DFT results

| compound | space group | system | method | result | lab value |
|---|---|---|---|---|---|
| tetragonal YOBr | P4/nmm | - | r2SCAN+D4 | mass density 4.99 g/cm^3; E_compound − E_competing phases -98 meV atom⁻¹ | - |
| tetragonal LuCo₂B₂C | I4/mmm | nonmagnetic calculation | r²SCAN | mass density 8.81 g/cm^3; cohesive energy per atom 6.04 eV per atom; density of states at the Fermi energy 0.722 per eV per atom | - |
| 1T'-MoTe₂ | - | - | r2SCAN+rVV10 | mass density 7.46 g/cm^3; E_compound − E_competing phases 15 meV atom⁻¹; cohesive energy per atom 3.96 eV per atom; density of states at the Fermi energy 0.21 per eV per atom | density = 7.67 g/cm³ (β, monoclinic); MoTe2 (P63/mmc): cohesive energy = 4.05 eV per atom (heats of formation) |
| Ba3(BO3)P | P63/mmc | - | r2SCAN+rVV10 | mass density 4.73 g/cm^3; E_compound − E_competing phases -35 meV atom⁻¹; cohesive energy per atom 5.68 eV per atom | - |